Compound, Symmetry, System, Method, Remark, Result
intermediate in the aqueous cleavage of the Si-N bond of Si(OH)2F-NHSiH3 (a cluster model of silicon nitride) by HF with H3O⁺, -, "3 further explicit waters, etchant at 1 mol/L, its parts already together, associative path; at this point: adduct", B3LYP-D4/C-PCM, -, Si-N distance (bond to the leaving group) 1.959 Å
rutile magnesium fluoride, P42/mnm, C interstitial defect (C_i), HSE, a lower state may be missing; the guest may have taken a host atom's site; a further charge may be stable; this method missed its lab check, lowest stable charge -3 e
the reaction Mo(CO)6* → Mo(CO)5* + CO* on Si-terminated tetragonal MoSi2(112) precovered with 15.7 Si per nm², -, 1.65 nm² cell, r²SCAN+rVV10//rev-vdW-DF2, this method puts whole depositions too far uphill; the surface itself rearranges; the layer rearranges into a lower form than its reference; the search may have missed a lower arrangement of the layer; the layer is metastable, reaction energy (each species adsorbed separately) -0.39 eV
(2×2)-O_hcp/Ru(0001) at θ_O = 0.25, -, "Si atom (in C3H9Si; bonded to 3 C, and to O of the surface) of the adsorbed product of the step SiMe3(NMe2) → SiMe3* + NMe2*, adsorbate coverage of 0.99 per nm²", PBEsol ΔSCF on r²SCAN+rVV10 geometries, not checked against measurements; the product may have lower forms, "core-level Si 2p3/2 binding-energy shift (relative to Si bonded to N and 3 C in gaseous SiMe3(NMe2), after adding the adsorbate-free surface's work function) 0.11 eV"